r2SCAN molecular dynamics predicts that one impact of a neutral 14.3 eV Xe atom on bare Pt(111) (incident at 45° from the normal, on a line that passes 1.08 Å from Pt at the top and 1.87 Å from Pt at the top, slab at 0 K, depths below the host's highest atom, negative above it) (remark: one trajectory, not a mean) has an E_kin of the slab at 315.3 fs of 2.42 eV.